Computed values

DFT (PBEsol) gives high-temperature tetragonal NbO5P a formation energy of -2.54 eV/atom.

r2SCAN+rVV10 gives SnHfO4 (space group Pmmm) a formation energy of -2.88 eV/atom.

r2SCAN meta-GGA gives NiBaAs (space group P21/c) a formation energy of -0.91 eV/atom.

r2SCAN+D4 gives ordered AlSb0.5As0.5 (space group I-42d) a formation energy of -0.41 eV/atom.

r2SCAN meta-GGA predicts that CaNaKH4 (space group P4/nmm) has a formation energy of -0.39 eV/atom.

r2SCAN+rVV10 gives CoRhO2(OH)2 (space group Pm) a formation energy of -1.16 eV/atom.

r2SCAN+rVV10 gives AlHfPt2 (space group P63/mmc) a formation energy of -1.22 eV/atom.

r2SCAN+rVV10 predicts that ScBiBa2O6 (space group Fm-3m) has a formation energy of -2.76 eV/atom.

r2SCAN+rVV10 gives Be9Te6Se2Br2 (space group P-4m2) a formation energy of -0.63 eV/atom.

r2SCAN meta-GGA gives Pd2LuSi2 (space group I4/mmm) a formation energy of -0.91 eV/atom.

r2SCAN meta-GGA gives HfBe (space group Cmcm) a formation energy of -0.10 eV/atom.

r2SCAN meta-GGA predicts that MoNi2P3 (space group P-3m1) has a formation energy of -0.55 eV/atom.